{"formula": "beta-Si3N4", "case": "V_N, N sublattice position coordinated by 3 Si atoms, mean separation 1.73 Å, total spin magnetization 0 μB (charge state +1), 1 μB (charge state 0)", "xc": "HSE06 hybrid DFT", "(+1/0) defect level above the top of the valence band [eV]": 2.85, "(+1/0) defect level below the bottom of the conduction band [eV]": 2.92}
{"formula": "4H-SiC", "sg": "P63mc", "case": "B on Si's site next to a vacancy of Si, on the hexagonal site of Si and the hexagonal site of Si, net spin 1 μB at charge 0 and 0 μB at charge -1", "xc": "r2SCAN meta-GGA", "remark": "the same atoms are lower as another defect; may be a broken-symmetry spin state; the spin is unsure; this method missed its lab check", "(0/-1) defect level above the top of the valence band [eV]": 0.63, "(0/-1) defect level below the bottom of the conduction band [eV]": 1.98}
{"formula": "monoclinic HfO2", "sg": "No. 14", "case": "Si_Hf, spin state with total moment 1 μB for defect charge +1 and 0 μB for defect charge 0", "xc": "r2SCAN meta-GGA", "remark": "this method missed its lab check", "(+1/0) defect level above the top of the valence band [eV]": 0.08, "(+1/0) defect level below the bottom of the conduction band [eV]": 4.50}
{"formula": "2H-MoS2", "sg": "No. 194", "case": "Si_Mo", "xc": "DD-RSH-CAM", "(0/-1) defect level above the top of the valence band [eV]": 0.31, "(0/-1) defect level below the bottom of the conduction band [eV]": 1.15, "(-1/-2) defect level above the top of the valence band [eV]": 0.78, "(-1/-2) defect level below the bottom of the conduction band [eV]": 0.68}
{"formula": "ZnGaInO4", "sg": "No. 10", "case": "H_i-V_O, with an ordered cation distribution, O site with local environment 1 Ga + 3 In, mean neighbour distance 2.15 Å, net spin moment 0 μB when the charge is +3 and 1 μB when it is +2, in a metastable geometry when it is +2", "xc": "HSE06 hybrid DFT", "remark": "one charge is never the lowest (negative U); the pair isn't bound at some charges; an unsure charge correction", "(+3/+2) defect level above the top of the valence band [eV]": 2.62, "(+3/+2) defect level below the bottom of the conduction band [eV]": 0.40}
{"formula": "2H-MoTe2", "sg": "No. 194", "case": "Ge_Te", "xc": "G0W0 from r2SCAN + r2SCAN+rVV10 relaxation energies", "remark": "a lower state may be missing; not converged with the cell's size; not checked against measurements", "(0/-1) defect level above the top of the valence band [eV]": 0.85}
{"formula": "diamond cubic Si", "case": "F_i-Au_Si, spin state with total moment 0 μB for defect charge +2 and 1 μB for defect charge +1", "xc": "HSE06 hybrid DFT", "remark": "it has rearranged away from the named sites", "(+2/+1) defect level above the top of the valence band [eV]": 0.14, "(+2/+1) defect level below the bottom of the conduction band [eV]": 1.00}
{"formula": "H-adatom-decorated Ti_Mo in isolated 1L 2H-MoSe2", "xc": "dielectric-dependent range-separated hybrid r2SCAN", "remark": "the same atoms are lower as another defect; such values missed their lab check", "(0/-1) defect level above the top of the valence band [eV]": 0.99, "(0/-1) defect level below the bottom of the conduction band [eV]": 1.45, "(0/-1) charge transition level relative to the vacuum level [eV]": -5.00}